DFT results

| crystal | space group | system | method | result |
|---|---|---|---|---|
| ZrV<sub>3</sub>B<sub>4</sub> | Pmm2, #25 | - | HSE06 | density of states N(E) averaged over approximately E<sub>F</sub> ± 0.2 eV 0.255 states/eV per atom |
| ordered Ge<sub>0.25</sub>Si<sub>0.75</sub> | P-4m2, #115 | uniaxial [100] strain of +2.4% | PBEsol | volume 20.9 Å³ per atom |